Calculated properties

With r2SCAN+rVV10, we obtain for 1,4-di-tert-butyl-1,4-diazabutadiene adsorbed on bare Cu(111) (coverage 0.67 per nm², intact) a shortest bond length between an C atom of the adsorbate and an Cu atom of the surface of 2.10 Å, a shortest bond length between an N atom of the adsorbate and an Cu atom of the surface of 2.06 Å, a maximum change in C–N bond length upon adsorption of 0.140 Å, a largest change in C–C bond distance upon adsorption of -0.057 Å and a maximum change in C–H bond length upon adsorption of 0.012 Å.